When Mn5SnCl12 [C2/m, monoclinic] is calculated with r2SCAN+U+rVV10, the formation energy is -1.5 eV/atom.
When CaMnTeO6 [P-31c, trigonal] is calculated with r2SCAN+U, the mean Bader basin volume (Ca) is 12.3 Å³, the mean Bader basin volume (Mn) is 6.7 Å³, the mean Bader basin volume (Te) is 8.5 Å³ and the mean Bader basin volume (O) is 14.0 Å³.
We ran r2SCAN meta-GGA on ZrNiZn11 [C2/m, monoclinic] and found that its mean Bader basin volume (Zr) is 16.0 Å³, its mean Bader basin volume (Ni) is 13.1 Å³ and its mean Bader basin volume (Zn) is 14.1 Å³.
We ran r2SCAN meta-GGA on Sr2ReO3N [Cmcm, orthorhombic] and found that its mean Bader basin volume (Sr) is 16.3 Å³, its mean Bader basin volume (Re) is 10.4 Å³, its mean Bader basin volume (O) is 14.2 Å³ and its mean Bader basin volume (N) is 11.4 Å³.
When AuCu3-type NpGa3 is calculated with r2SCAN meta-GGA, the electrons per atom (filled shells, Ga 4p) is 1.7 and the band centre from the Fermi level (filled shells, Ga 4p) is -2.93 eV.
When NpAl3 [Pm-3m, cubic] is calculated with r2SCAN meta-GGA, the sizes of spin moments (with spin-orbit coupling, Np) is 3.34 μB.
We ran r2SCAN+U+rVV10 on TiBr2 [P-3m1] and found that its mean electron effective mass is 4.80 m_e.
We ran r2SCAN meta-GGA on KIn(TeO3)2 [Pnma, orthorhombic] and found that its hole mass (along a) is 0.84 m_e, its hole mass (along c) is 5.0 m_e and its hole mass (along b) is 7.4 m_e.